First-principles data

crystal & system & functional & remark & result \\
\hline
amorphous InGaZnO4 with 6.9 OH per nm² & surface Zn atom (bonded to 4 O; 2.5 Å below the adsorbate-free surface's top heavy atom) beside intact adsorbed InCl3, coverage 0.86 per nm² & r²SCAN ΔSCF on r²SCAN+rVV10 geometries & its lab check passed, but had no case like this; one small patch, and a learned potential made the glass; the surface is metastable, as it has a lower form; partly dissociated, with a bond stretched by over 18%; a bond of the surface opens & Zn 2p3/2 relative binding energy (substrate line set to zero) 0.18 eV; initial-state term of ΔE_B(Zn 2p3/2) relative to the substrate line 0.05 eV; relaxation contribution to the Zn 2p3/2 chemical shift with respect to the substrate peak 0.13 eV \\
hydroxylated wurtzite ZnO(0001) (5.6 bridging OH/nm²) & surface Zn atom (bonded to 3 O, and to O of the adsorbate; 1.3 Å below the adsorbate-free surface's top heavy atom) beside intact adsorbed EtOH, coverage 0.92 × 10¹⁴ cm⁻² & r²SCAN ΔSCF on r²SCAN+rVV10 geometries & the slab has an unscreened polarization field; the slab's own field lowers the top's lines by roughly 0.2 eV against the substrate's; at best metastable, as a reacted form is lower; a bond of the surface opens & Zn 2p3/2 relative binding energy (substrate line set to zero) 0.46 eV; initial-state term of ΔE_B(Zn 2p3/2) relative to the substrate line 0.26 eV \\